Computed values

* the gas-phase dissociative ionization e⁻ + MnEt(CO)4 → MnEt(CO)3⁺ (rearranged) + CO + 2 e⁻: ωB97M-V//ωB97X-D3(BJ) (remark: not checked against measurements; far from the other functionals; a ground state's spin is unsure) thermochemical onset at 0 K 8.20 eV
* amorphous phase of In-Ga-Zn-O with 1:2:1 cation stoichiometry, Ga atom (bonded to 4 O at 1.83 to 1.86 Å), defect-free quenched configuration #8: r2SCAN with semicore states (remark: such values missed their lab check; a learned potential made the glass) ⁷¹Ga quadrupolar coupling constant C_Q 10.9 MHz
* 4H polytype of SiC (P6₃mc) in which selenium occupies 1.56% of the carbon sites (7.6×10²⁰ dopants per cm³), ordered neutral dopants, h site next to 4 Si, undoped-host r2SCAN lattice, site symmetry Cs, no SOC: r²SCAN (remark: not checked against measurements; another form is close in energy, and other methods may prefer it; one dopant per cell can't show mixed charge states) number of itinerant carriers in the host bands per dopant 0.00
* transition state for the gas-phase abstraction reaction Sn(CH3)4 + OH → Sn(CH2)(CH3)3 + H2O, along the doublet reaction coordinate: ωB97X-D3(BJ) breaking C–H bond length 1.19 angstrom, Mayer bond index of the breaking C···H bond 0.71, r_O–H (forming bond) 1.38 angstrom, Mayer bond order of the forming O-H bond 0.34
* InGaZnO4 quenched into the amorphous state at 270 K ps⁻¹, O atom (of a hydroxyl; neighbours Zn at 2.09 Å (which has 4 O), In at 2.28 Å (6 O), In at 2.52 Å (6 O); H at 0.977 Å; 0.98 Å from the defect) at interstitial H (charge +1; as a hydroxyl; nearest metals Zn at 2.4 Å, Zn at 2.6 Å, In at 2.7 Å, Ga at 3.0 Å and In at 3.0 Å): LAK with a full core hole on r2SCAN geometries (remark: such values missed their lab check; a learned potential made the glass; includes a lasting rearrangement of the glass) ΔE_onset (O K-edge XAS, relative to the same atom without the defect) 1.41 eV, O K-edge NEXAFS centroid shift referenced to the same atom without the defect 0.58 eV
* Al1 C1 Ti2 (P6_3/mmc), MAX phase, (0001)[1-100] shear, other stresses relaxed: RPBE true shear stress at a shear strain of 12.2% 8.53 GPa, true shear stress at a shear strain of 12.7% 8.37 GPa, true shear stress at a shear strain of 13.1% 8.11 GPa, true shear stress at a shear strain of 14% 7.20 GPa
* freestanding ZrO2 membrane with (001) faces and 5 cation layers, derived from the antipolar orthorhombic Pbca polymorph, indices based on a 10.1 × 5.3 × 5.1 Å unit cell, bare surfaces: one-shot HSE06 on r2SCAN+rVV10 orbitals and geometries (remark: not checked against measurements; it may have no barrier to the lower form; only metastable) γ_surf (mean of both faces) 1.67 J/m2, E − E(bulk monoclinic P21/c) 608.1 meV per cation
* a-Ta2O5 surface, OH coverage 4.7 nm⁻², reaction O-Hf(NMe2)3* + H2O → O-Hf(NMe2)2(OH)* + HNMe2 (co-reactant's ligand exchange; following O-H* + Hf(NMe2)4 → O-Hf(NMe2)3* + HNMe2; the grafted Hf is bonded to one O and one OH of the surface), slab model with a 1.27 nm² lateral cell: r2SCAN+rVV10 (remark: one patch of a glass that a learned potential made; other bonds change too; the starting surface has a lower form) zero-point energy correction to the reaction energy from the separated reactants to the separated products 0.14 eV
* otherwise clean 2×2 reconstruction of the InP(111)A face, reaction AsH2C(CH3)3(g) + Cl* → AsHC(CH3)3* + HCl(g) (exchange with a surface group; the molecule's H atom bonds to the surface group's Cl atom, and the rest of the molecule stays on the surface) at a surface In atom, H adsorbed on a neighbouring P atom, 1.80 nm² slab cell: ωB97M-V//r2SCAN+rVV10 (remark: not checked against measurements) transition-state energy relative to the adsorbed state 1.56 eV, energy of the transition state above the separated reactants 0.60 eV, reverse reaction barrier relative to the adsorbed product state 0.06 eV, energetic span δE, max(E_j − E_i) with state j after state i, desorption included 1.74 eV
* TiCl4/Al3Ti(110) (Al termination, C2H5 precoverage 5.7 nm⁻²), slab area 1.4 × 10⁻¹⁴ cm² per cell: optB88-vdW//rev-vdW-DF2 (remark: the same calculation in rev-vdW-DF2 missed its lab check on clean surfaces; it binds differently on the clean surface) E_ads − E_ads(clean surface), positive if weaker 1.85 eV
* amorphous phase of In-Ga-Zn-O with 1:4:1 cation stoichiometry, O atom (bonded to 1 In, 2 Ga and 1 Zn; 3.08 Å from the defect) at an O vacancy (charge 0; the missing O was bonded to 1 In and 3 Ga; nearest metals Ga at 1.5 Å, Ga at 2.0 Å, Ga at 2.4 Å, In at 2.5 Å and Ga at 3.2 Å): r²SCAN (remark: such values missed their lab check; a learned potential made the glass) ¹⁷O quadrupolar coupling constant C_Q 2.83 MHz, quadrupole asymmetry parameter η 0.74
* the reaction Ru(cymene)(chd)* → Ru(cyclo[C(C(CH3)2)CHCHC(CH3)CHCH])(chd)* + H* on Ru(0001) precovered with 5.0 O per nm², 1.59 nm² cell, chd: 1,3-cyclohexadiene, cymene: p-cymene: rev-vdW-DF2 (remark: this method missed its lab check on clean surfaces' barriers; any barrier to entering the layer is left out) TS energy vs. gas-phase reactant -0.99 eV